Computed values

Calculations on SrCu₂O₂ (I4₁/amd) ((100) in-plane biaxial strain of +2%) with PBEsol yield a reciprocal of the direction-averaged inverse hole effective mass of 0.708 m_e, a strain energy of 5.797 meV atom⁻¹ and a mean in-plane normal stress in the tension-positive convention of 3.266 GPa.